the reaction Me-amd* + HCOOH* → HMe-amd* + HCOO* on Ru(10-15), HMe-amd: N,N'-dimethylacetamidine, Me-amd: N,N'-dimethylacetamidinate
functional: rev-vdW-DF2
remark: not checked against measurements
reaction energy E_rxn, non-interacting separate adsorbates: -0.86 eV

the reaction IrHCl2* → IrCl2* + H* on Ir(111)
functional: r²SCAN+rVV10//rev-vdW-DF2
remark: this method puts whole depositions too far uphill; a bond is so stretched that an adsorbate may be little more than its pieces
reaction energy E_rxn, non-interacting separate adsorbates: 0.15 eV